First-principles data

rock-salt ScN / r²SCAN with spin–orbit coupling (remark: The undoped crystal's own electrons and holes change the coefficient by 10 μV/K or more up to 10¹⁹ per cm³ at 600 K and up to 10²⁰ at 900 K, and the second set's often at heavier doping and lower temperature too. Those values, of which some even have their sign reversed, hang on the gap, and on giving electrons and holes the same relaxation time. r2SCAN usually makes a gap too narrow. HSE06 gives these bands a gap of 0.91 eV) / intrinsic Seebeck coefficient at 300 K with DOS scattering -277 μV K⁻¹ / intrinsic Seebeck coefficient at 600 K with DOS scattering -172 μV K⁻¹ / intrinsic Seebeck coefficient at 900 K with DOS scattering -133 μV K⁻¹
HoSI (No. 59), calculated at 300 K / r²SCAN+rVV10 / 50% thermal conductivity accumulation frequency at 100 nm grain size 62 cm⁻¹ / 90% thermal conductivity accumulation frequency at 100 nm grain size 237 cm⁻¹